When NiO6PtY2 in P2_1/c, #14 is calculated with GGA-PBE, the formation energy per atom is -2.10 eV per atom.
We ran HSE06 on BBe2CN in P6_3/mmc, #194 and found that its formation energy per atom is -0.66 eV per atom.
When NNbO in P2_1/c, #14 is calculated with HSE06, the formation energy per atom is -1.78 eV per atom.
We ran HSE06 on palmierite (K2O8PbS2) and found that its formation energy per atom is -1.74 eV per atom.
We ran r²SCAN on Ag3Al6Zn3Zr4 in R32, #155 (nonmagnetic calculation) and found that its formation energy per atom is -0.37 eV per atom.
When BeH2B2O5 in P21 is calculated with GGA-PBE, the formation energy per atom is -2.00 eV per atom.
We ran r²SCAN on CuTe2Y in Pnma, #62 and found that its formation energy per atom is -1.05 eV per atom.
When MoAl5BC3 in P3m1 is calculated with r²SCAN, the formation energy per atom is -0.12 eV per atom.
We ran optB88-vdW on HgS2Tl in I222, #23 and found that its formation energy per atom is -0.20 eV per atom.
When CuAl2PN4 in I-4 is calculated with r2SCANh, the formation energy per atom is -0.97 eV per atom.
When As2Li2Zr in P-3m1, #164 is calculated with r²SCAN, the formation energy per atom is -1.03 eV per atom.
When AgBaErS3 in C2/m is calculated with r²SCAN, the formation energy per atom is -1.89 eV per atom.
We ran GGA-PBE on MnNa2S2 in Ibam, #72 and found that its formation energy per atom is -0.98 eV per atom.
We ran r²SCAN on elpasolite Cs2F6NaSc (nonmagnetic calculation) and found that its formation energy per atom is -3.59 eV per atom.
We ran r2SCAN+rVV10 on CsLuO2 in R-3m, #166 and found that its formation energy per atom is -2.95 eV per atom.
When CrGa3Ir3Ti2 in P6_3/mcm, #193 is calculated with GGA-PBE, the formation energy per atom is -0.52 eV per atom.
We ran r²SCAN on Pt2Se3Tl in P-3m1, #164 and found that its formation energy per atom is -0.52 eV per atom.
When Mg2NiPt in I4/mmm is calculated with r²SCAN, the formation energy per atom is -0.53 eV per atom.
When F3HgRb in P6_3/mmc, #194 is calculated with r2SCAN+rVV10, the formation energy per atom is -2.09 eV per atom.
We ran r2SCAN+U on Fe3Li5O8 in Cmm2, #35 and found that its formation energy per atom is -1.79 eV per atom.
We ran r²SCAN on Ba2FeO6Ti in R-3m, #166 and found that its formation energy per atom is -2.83 eV per atom.
We ran r2SCAN+rVV10 on Hg3ZnTe2Cl4 in P63mc and found that its formation energy per atom is -0.78 eV per atom.
We ran r2SCAN+rVV10 on MgNiSb in P4/nmm, #129 and found that its formation energy per atom is -0.38 eV per atom.
We ran r²SCAN on B2Os2Si in P6_3/mmc, #194 and found that its formation energy per atom is -0.14 eV per atom.
When Lu4PbRbTe4 in P6_3/mmc, #194 is calculated with r²SCAN, the formation energy per atom is -1.26 eV per atom.
When HgAu2S2 in Cmce is calculated with r2SCAN+rVV10, the formation energy per atom is -0.14 eV per atom.
When BaNi2O8V2 in R-3, #148 is calculated with r2SCAN+U, the formation energy per atom is -2.31 eV per atom.
When BaPdZrSe3 in Cmcm is calculated with optB86b-vdW, the formation energy per atom is -1.42 eV per atom.
We ran r2SCAN+rVV10 on Cl4Mg2Na3P in R-3m, #166 and found that its formation energy per atom is -1.81 eV per atom.
When KAl2Ge2 in I4/mmm is calculated with r²SCAN, the formation energy per atom is -0.17 eV per atom.
We ran r2SCAN+D4 on F2H2NP in P2_1/m, #11 and found that its formation energy per atom is -1.29 eV per atom.
We ran r2SCAN+rVV10 on AgBi2Cs4Rb in R-3m, #166 and found that its formation energy per atom is -0.47 eV per atom.